crystal	space group	case	functional	remark	result
amorphous InGaZnO$_{4}$ (a-InGaZnO$_{4}$)	-	O atom (bonded to 1 In, 2 Ga and 1 Zn; 3.41 Å from the defect) at interstitial H (charge -1; as a hydroxyl; nearest metals Zn at 2.5 Å, Zn at 2.5 Å, Ga at 2.7 Å, In at 2.9 Å and Ga at 3.0 Å)	DFT-r2SCAN	such values missed their lab check; a learned potential made the glass; it may ionize in a larger cell; metals trap two of the electrons, and in HSE06 such forms are almost never as stable as charge +1	¹⁷O quadrupolar coupling constant C_Q -3.09 MHz; quadrupolar asymmetry 0.65
cubic aluminium (Al)	Fm$\bar{3}$m	Nb on Al's site at the top of the slip by 1/6[11-2] on (111)	RPBE on r²SCAN geometries	not checked against measurements; the reference site may not be converged	ΔE$_{seg}$ (site adjacent to the fault plane, nearest position, negative = segregation favored) 0.042 eV
gas-phase reaction BiH2(iBu) → BiH3 + Me2C=CH2	-	-	ωB97M-V//PBE0-D3(BJ)	not checked against measurements; a lower saddle may have been missed	enthalpy of activation at 298 K (one step) 226.8 kJ mol⁻¹; one-step Gibbs energy of the transition state relative to the reactants at 298 K and 1 bar 226 kJ mol⁻¹; one-step Gibbs energy of the transition state relative to the reactants at 500 K and 1 bar 225 kJ mol⁻¹; one-step Gibbs energy of the transition state relative to the reactants at 700 K and 1 bar 224 kJ mol⁻¹
freestanding ZrO$_{2}$ membrane with (101) faces and 8 cation layers, derived from the polar oIII polymorph (Pca2_1)	-	c as the polar axis, negative surface decorated with H⁺ and positive surface with OH⁻, 3 of each per 1×2 cell of area 74 Å²	r²SCAN+rVV10	not checked against measurements	mean Bader charge of the cations in cation layer 7 from the face the polarization points toward 2.67 e; mean Bader charge of the cations in cation layer 8 from the face the polarization points toward 2.61 e